bare Ru(0001), band of the skeletal bend at C bonded to O, two Ru and W (mixed with the skeletal bend at C bonded to O and W; skeletal bend at W bonded to five C and four Ru; the highest in wavenumber of 3 such; one mode per cell) at the reacting site after the step W(CO)6 → W(CO)5* + CO*, 1.0 nm² cell; rev-vdW-DF2 (remark: not checked against measurements; the product may have lower forms); infrared intensity (per cell, field normal to the surface): 19 km/mol
OH-terminated α-cristobalite SiO$_2$(101) with 4.9 single Si-OH groups per nm², band of the O-H stretch of OH bonded to Hf (the higher in wavenumber of 2 such; one mode per cell) at the reacting site before the step O-HfCl(OH)2* + H2O → O-Hf(OH)3* + HCl (earlier: HfCl4 binds at O-H and loses Cl as HCl, then H2O replaces the grafted group's Cl with OH, releasing HCl (twice)), slab model with a cell area of 1.6 nm²; DFT-PBEsol (remark: not checked against measurements); infrared intensity (per cell, field normal to the surface): 7.4 km/mol
hydroxylated α-Al$_2$O$_3$(0001) surface with 15.3 bridging OH groups per nm², band of the bend of OH bonded to two Al and Mo (one mode per cell) at the reacting site before the step O-H* + (O)2MoF4* → (O)3MoF3* + HF (earlier: MoF6 binds at O-H and loses F as HF, then the grafted group loses F as HF to another O-H), slab model with a cell area of 1.4 nm²; DFT-PBEsol (remark: not checked against measurements; less sure, as it couples to atoms that were held; rough, from few k-points); infrared intensity (per cell, summed over both in-plane directions): 54 km/mol
bare W(110), band of the skeletal bend at C bonded to O, Ru and two W (mixed with the symmetric Ru-C stretch of CH2 bonded to C and Ru; 2 modes per cell) at the reacting site after the step Ru(dmbd)(CO)3 → Ru(dmbd)(CO)2* + CO* (dmbd = 2,3-dimethylbutadiene), 1.1 nm² cell; rev-vdW-DF2 (remark: not checked against measurements; the product may have lower forms); infrared intensity (per cell, field normal to the surface): 3.2 km/mol
β-Si$_3$N$_4$(0001) functionalized with NH$_2$ at 6.0/nm² and NH at 6.0/nm², band of the scissor of NH2 bonded to Si (2 modes per cell) at the reacting site after the step N-H* + Ru(EtCp)(dmpd) → N-Ru(EtCp)* + Hdmpd (dmpd = 2,4-dimethylpentadienyl), slab model with a cell area of 1.5 nm²; r2SCAN+rVV10 (remark: not checked against measurements; the product may have lower forms); infrared intensity (per cell, field normal to the surface): 11 km/mol
amorphous InGaZnO4 with 6.9 OH per nm², band of the bend of OH bonded to In and Zn (the higher in wavenumber of 2 such; one mode per cell) at the reacting site before the step O-H* + O-SiH2(NHtBu)* → (O)2SiH2* + tBuNH2 (earlier: SiH2(NHtBu)2 binds at O-H and loses NHtBu as tBuNH2), 1.2 nm² cell; rev-vdW-DF2 (remark: not checked against measurements; one small patch, and a learned potential made the glass); infrared intensity (per cell, field normal to the surface): 0.1 km/mol
clean Si$_{0.75}$Ge$_{0.25}$(001) (2 × 1), band of the Si-H stretch of SiH bonded to three Si (one mode per cell) at the reacting site after the step PH3(g) → PH2* + H* (at the two atoms of one dimer (bare Si and bare Si)), slab model with a cell area of 2.4 nm²; r2SCAN+rVV10 (remark: not checked against measurements; the product may have lower forms); infrared intensity (per cell, field normal to the surface): 12 km/mol
clean (2 × 1) Si(001) surface, band of the rock of AsH2 bonded to Si (one mode per cell) at the reacting site after the step AsH3(g) → AsH2* + H* (at neighbouring atoms of two dimers in one row (bare Si and bare Ge)), slab model with a cell area of 2.4 nm²; DFT-PBEsol (remark: not checked against measurements; the product may have lower forms); infrared intensity (per cell, field normal to the surface): 3.2 km/mol
pristine Rh(111) slab, band of the bend of CH bonded to two C and Ru (mixed with the C-C stretch of CH bonded to two C and Ru; the 4th highest in wavenumber of 6 such; 2 modes per cell) at the reacting site after the step RuCp2 → Ru(C5H5)* + C5H5*, slab model with a cell area of 1.0 nm²; r2SCAN+rVV10 (remark: not checked against measurements; the product may have lower forms); infrared intensity (per cell, field normal to the surface): 0.0 km/mol
bare Mo(110), band of the skeletal bend at CH bonded to two C and three Mo (the highest in wavenumber of 5 such; one mode per cell) at the reacting site after the step Pt(MeCp)Me3 → Pt(MeCp)Me2* + Me*, 1.1 nm² cell; DFT-PBEsol (remark: not checked against measurements; other bonds also changed, which the equation doesn't show; the product may have lower forms); infrared intensity (per cell, field normal to the surface): 0.9 km/mol
H–Ge(100)(2×1) with one Ge–H bond per dimer atom, band of the antisymmetric Hf-N stretch of N bonded to two C and Hf (mixed with the rock of CH3 bonded to N; symmetric N-C stretch of CH3 bonded to N; 2 modes per cell) at the reacting site after the step Ge-H* + Hf(NMe2)4 → Ge-Hf(NMe2)3* + HNMe2, slab model with a cell area of 1.3 nm²; DFT-PBEsol (remark: not checked against measurements; the product may have lower forms; rough, from few k-points); infrared intensity (per cell, summed over both in-plane directions): 83 km/mol
Si0.5Ge0.5(100), with OH on each dimer's Si and H on its Ge, on alternate sides of the row, band of the Si-O stretch of OH bonded to Si (mixed with the bend of OH bonded to Si; motion of the slab's own bonds; one mode per cell) at the reacting site after the step O-H* + Hf(NMe2)4 → O-Hf(NMe2)3* + HNMe2, 1.2 nm² cell; rev-vdW-DF2 (remark: not checked against measurements; one random arrangement of the alloy; the product may have lower forms); infrared intensity (per cell, field normal to the surface): 33 km/mol